clean Si(111)-2×2 with adatoms, band of the umbrella of SiH3 bonded to Si (one mode per cell) at the reacting site after the step SiH4(g) → SiH3* + H* (at an adatom and the nearest rest atom (bare Si and bare Si)), computational cell 1.5 nm² in area / r2SCAN+rVV10 (remark: not checked against measurements; this method's intensities are noisy on Si and Ge, and weak ones by twofold or more; the product may have lower forms) / infrared intensity (per cell, field normal to the surface): 94 km/mol
hydroxylated (101) face of α-cristobalite SiO2 with 4.9 OH nm⁻² present as single silanols, band of the rock of NH2 bonded to Hf and N (mixed with the twist of NH2 bonded to Hf and N; one mode per cell) at the reacting site after the step O-HfCl3* + N2H4 → O-HfCl2(NHNH2)* + HCl (earlier: HfCl4 binds at O-H and loses Cl as HCl), computational cell 1.6 nm² in area / r2SCAN+rVV10 (remark: not checked against measurements; the product may have lower forms) / infrared intensity (per cell, field normal to the surface): 5.2 km/mol